{"compound": "amorphous phase of In-Ga-Zn-O with 1:4:1 cation stoichiometry", "system": "Zn atom (bonded to 4 O at 1.97 to 2.11 Å), non-defective cell, melt-quench realization 8", "method": "r2SCAN meta-GGA", "remark": "such values missed their lab check; a learned potential made the glass", "⁶⁷Zn quadrupolar coupling constant C_Q [MHz]": -21.4, "EFG tensor asymmetry": 0.57}